DFT results

MgSiO₃ in the amorphous state, reaction Mg-O + NH3 → Mg-NH2 + H-O of one molecule with one Mg-O bond, one 2.19-Å bond chosen as typical, the Mg under attack bonded to 6 O, the departing O to 1 Si and 3 Mg at 90°, 90° and 99° to that bond, in the reacted structure by r2SCAN+rVV10 (remark: a learned potential made the glass; other bonds change too) -> net Bader charge of the magnesium atom under attack 1.71 e, q_Bader(leaving O) -1.50 e, Bader charge on the N atom of the molecule -1.55 e, q_Bader(transferred H) 0.64 e